Simulation summary

When an isolated slab with 6 metal-atom layers built from bulk P21/c Hf$_{0.5}$Zr$_{0.5}$O$_2$ in the (001) orientation (Hf and Zr in alternate planes, 2×1 cell, bare, doped with 1 Ta for Hf and 1 N for O per 53 Å² cell, dopants in the second cation layer at the face with the lower vacuum level before doping) is calculated with r2SCAN+rVV10 (remark: not checked against measurements), the shortest distance from Ta to N is 1.96 Å and the mean change in the bond vectors far from the dopants is 0.01 Å. We ran r2SCAN+rVV10 on a Pca2_1 HfO$_2$ (100) slab in vacuum (6 cation layers) (spontaneous polarization along c, 1×2 cell, bare surfaces, co-doped with 1 Ta (on Hf) and 1 N (on O) per 51 Å², dopants in the outermost cation plane) (remark: not checked against measurements) and found that its shortest distance from Ta to N is 1.91 Å and its mean change in the bond vectors far from the dopants is 0.01 Å.